{"formula": "Ge1 Hf1 O6 Pb2", "sg": "R3, No. 146", "xc": "r²SCAN+rVV10", "atomic volume [Å^3/atom]": 15.7}
{"formula": "As1 Rh1 Th1", "sg": "P63/mmc, No. 194", "case": "(11-20) face", "xc": "PET-MAD", "non-dissociative N2 adsorption energy for structures optimised and evaluated with a machine-learning interatomic potential [eV]": -0.62}